Si–O bond cleavage in Si(OH)₂F-OSiH₃ (a cluster model of SiO₂) by H₃PO₄ together with H₃O⁺ in aqueous solution, 3 additional explicit water molecules, 1 M preassociated etchant, associative pathway | r²SCAN-D4/SMD//B3LYP-D4 (remark: this method missed its lab check; in ωB97M-V/SMD it lies below a neighboring minimum, so is no barrier from that side) | Gibbs energy of the second transition state relative to the separated reactants (2 H transfers, 25 °C) 45.8 kJ/mol | Gibbs energy of the third transition state relative to the separated reactants (Si-O breaks, 25 °C) 56.5 kJ/mol
1212-type CaCu₂O₇Sr₂Tl | r2SCAN | lattice constant a 3.735 Å | lattice constant c 12.136 Å; vs experiment: a = 3.786, c = 12.104 Å (tetragonal)
gas-phase reaction Rh(cod)Cp → Rh(cyclo[CH2CH2CHCHCH2CHCHCH])Cp + H, cod: 1,5-cyclooctadiene | a collision-limit estimate on CCSD(T)//PBE0-D3(BJ) with Lindemann falloff (remark: not checked against measurements) | log10 of an upper bound on the rate constant in s⁻¹ (300 °C, in 100 Pa of N2) -17.0
AlN [P6₃mc, #186], ordered alloy with Sc substituting for 1 of 6 Al atoms, wurtzite phase, neutral Al₅ScN₆ cell with P31m symmetry, under uniaxial tensile stress in the [0001] direction | HSE06 on r²SCAN geometries (remark: not checked against measurements; earlier instabilities weren't tested) | ideal tensile strength (estimated at r2SCAN's peak strain) 36.5 GPa
gas-phase reaction Ru(CO)4(PMe3) → Ru(CO)3(PMe3) + CO | PBE0-D3(BJ) (remark: this method missed its lab check) | bond dissociation enthalpy at 298 K 157.4 kJ/mol | reaction entropy at 298 K and 1 bar 174 J/(mol K)
TiO₂ (anatase, 8 f.u. cell, 1 Si in place of Ti), (101) film at +2% biaxial strain, space group Cm, the ideal anatase cell's axes | r²SCAN+rVV10 (remark: not checked against measurements) | lattice constant a 3.687 Å | lattice constant b 3.806 Å | lattice constant c 9.588 Å | volume per formula unit 33.63 Å³ | largest deviation of a cell angle from 90° 1.5 degrees
reaction MoOCl4* + Si* → MoOCl3* + SiCl* on Si-terminated tetragonal MoSi2(112) precovered with 16.9 Si per nm², supercell area of 1.24 nm² | harmonic transition-state theory on optB88-vdW//rev-vdW-DF2 (remark: the same calculation in rev-vdW-DF2 missed its lab check on clean surfaces' barriers; the surface itself rearranges; the layer rearranges into a lower form than its reference; the layer has a lower arrangement that the search missed; the barrier may be too high, as the path starts above the reactants' lowest state; the barrier may be too low, as DFT didn't follow the whole path; DFT didn't follow the whole path; may be too fast, as any rise to the separated fragments isn't counted) | log10 of the forward rate constant in s⁻¹ (200 °C, per site at unit coverages) 0.3 | log10 of the forward rate constant in s⁻¹ (300 °C, per site at unit coverages) 2.5 | log10 of the forward rate constant in s⁻¹ (400 °C, per site at unit coverages) 4.0
near-interface interstitial H atom in the pseudomorphic Al₀.₂₅Ga₀.₇₅N-on-GaN(0001) stack, 5.0 Å into the Al0.25Ga0.75N from interface 1, the Ga face, (0001), of GaN against Al0.25Ga0.75N, bonded to 1 Ga + 1 N at charge +1, bonded to 1 Al + 2 Ga at charge -1 | HISS (remark: one site in one model; a metastable level in HSE06; the same calculation in HSE06 missed its lab check) | transition level above valence band of GaN (0/-1) 2.35 eV